{"formula": "the 180° domain wall on (110) in tetragonal BaTiO3", "case": "at -2.5% biaxial strain across the polar axis", "xc": "GGA-PBEsol", "remark": "the same calculation in r2SCAN+rVV10 missed its lab check", "domain wall width 2ξ from a tanh fit [angstrom]": 3.1}
{"formula": "180° domain wall on the (100) plane in tetragonal PbTiO3", "case": "held at its room-temperature lattice", "xc": "r²SCAN", "remark": "the same calculation in r2SCAN+rVV10 missed its lab check", "domain wall width 2ξ from a tanh fit [angstrom]": 3.6}
{"formula": "R3c LiTaO3 with a 180° domain wall on (10-10)", "case": "X wall, -3% biaxial strain in the (0001) plane", "xc": "r²SCAN+rVV10", "domain wall width 2ξ from a tanh fit [angstrom]": 1.8}
{"formula": "R3c LiNbO3 with a 180° domain wall on (11-20)", "case": "Y-type domain wall, biaxial strain of +1% (⊥ c)", "xc": "GGA-PBEsol", "domain wall width 2ξ from a tanh fit [angstrom]": 2.6}